First-principles data

| Formula | Space group | Case | Functional | Remark | Result | experiment |
|---|---|---|---|---|---|---|
| ZrTiSiGe | No. 6 | at 12 GPa | DFT (PBE) | - | density of states within about 0.2 eV of the Fermi level 0.248 states/eV per atom | - |
| ordered Sn0.4Ge0.3Si0.3 | No. 44 | [001] axis strained uniaxially by +1.5% | DFT (PBE) | - | density of states within about 0.2 eV of the Fermi level 0.087 states/eV per atom; energy relative to the unstrained cell 1.220 meV/atom; uniaxial stress, positive in tension 0.981 GPa | - |
| HfTi2ZrN4 | No. 156 | at 4.5 GPa | revTPSS | - | density of states within about 0.2 eV of the Fermi level 0.327 states/eV per atom | - |
| ordered Hf0.25Ti0.75N | No. 123 | - | DFT-LDA | - | density of states within about 0.2 eV of the Fermi level 0.401 states/eV per atom | - |
| h-BN | P63/mmc | -4.5% biaxial strain in the (0001) plane | rev-vdW-DF2 | - | strain normal to the (0001) plane -0.810 % | - |
| In6P5As | Cm | -2% uniaxial strain along [001] | GFN1-xTB (tight binding) | - | volume 26.6 Å³/atom | - |
| AlN | No. 225 | at 6 GPa | PBE0+D3(BJ) | - | calculated band gap 7.03 eV | AlN (phase not stated) at ambient pressure: band gap 6.2 eV (extrapolated to 0 K, Varshni fit) |
| GdAgPb | No. 194 | - | SevenNet-l3i5 (machine-learned potential) | - | formation energy -0.41 eV/atom | - |
| 3R-NbS2 | - | - | PBE+D3(BJ) | - | lattice constant a 3.299 Å; lattice constant c 17.64 Å; density 4.703 g/cm³; mean distance to the nearest neighbour 2.465 Å; shortest distance from Nb to its first shell of neighbours 2.462 Å; longest distance from Nb to its first shell of neighbours 2.469 Å | a = 3.33, c = 17.91 Å (rhombohedral), density 4.4 g/cm³ (rhombohedral, 298 K) |
| ordered AlSe0.5S0.5 | - | free-standing 2D crystal | DFT (PBE) | without LO-TO splitting | highest zone-center phonon 466 cm-1 | - |
| Mg2ZnSTe2 | No. 156 | - | PET-OMat-S (machine-learned potential) | - | lowest optical phonon at the zone centre (negative if imaginary) 32.83 cm⁻¹ | - |
| SrCaTi2O6 | No. 123 | - | PW91 | doubtful: it includes the strain energy of another functional's geometry | formation energy -3.28 eV/atom | - |
| ordered Zr1.5Ti0.5N | No. 6 | -1.2% biaxial strain parallel to (010) | rev-vdW-DF2 | - | density of states within about 0.4 eV of the Fermi level 0.538 states/eV per atom | - |
| KSrCO3F | P-6m2 | +4.5% uniaxial strain along [0001], other dimensions held | r2SCAN meta-GGA | - | static dielectric constant 11.2 | - |
| Ti2MnIr | No. 123 | - | PET-OMat-S (machine-learned potential) | - | elastic constant C44 80.62 GPa; Poisson's ratio (Hill average) 0.293; longitudinal speed of sound in a polycrystal 5.745 km/s; transverse speed of sound in a polycrystal 3.110 km/s; elastic Debye temperature 428.2 K | - |
| Ge3Si3N8 | P-6 | -2% uniaxial strain along [0001] | DFT (PBE) | - | energy relative to the unstrained cell 6.616 meV/atom; uniaxial stress, positive in tension -8.719 GPa | - |
| ordered Ge0.5Si0.5C | No. 186 | at the lattice parameters of SnSiC2 | DFT (PBE) | - | calculated band gap 2.03 eV | - |
| Hf2TiVSe8 | No. 6 | - | r2SCAN meta-GGA | - | magnetic moment 0.08 μB/atom | - |
| HfZr4CN4 | No. 166 | [0001] axis strained uniaxially by +1.5% | DFT-LDA | - | density of states within about 0.2 eV of the Fermi level 0.298 states/eV per atom; energy relative to the unstrained cell 2.755 meV/atom; uniaxial stress, positive in tension 5.212 GPa | - |
| cubic CsO4Cl | - | - | PET-MAD-S 1.6 (machine-learned potential) | - | lowest optical phonon at the zone centre (negative if imaginary) 58.95 cm⁻¹ | - |
| ThNi2Ge2 | No. 139 | +1.5% biaxial strain parallel to (001) | AM05 | - | volume 16.7 Å³/atom | - |
| Cd2Zn2S3Se | No. 156 | - | r2SCAN meta-GGA | - | elastic constant C13 43.53 GPa; elastic constant C33 118.6 GPa; elastic constant C44 18.46 GPa; Poisson's ratio (Hill average) 0.344; longitudinal speed of sound in a polycrystal 4.461 km/s; transverse speed of sound in a polycrystal 2.178 km/s | - |
| YAl2 | Fd-3m | - | MACE-MPA-0 (machine-learned potential) | - | longitudinal speed of sound in a polycrystal 6.090 km/s; transverse speed of sound in a polycrystal 3.765 km/s; elastic Debye temperature 452.6 K | Debye temperature 289 K (MgCu2 type, from Bloch-Grüneisen fit to resistivity, Bloch-Grüneisen resistivity fit) |
| Ba2SrHfTi2O9 | No. 65 | - | PBE+rVV10L | doubtful: it includes the strain energy of another functional's geometry | formation energy -3.30 eV/atom | - |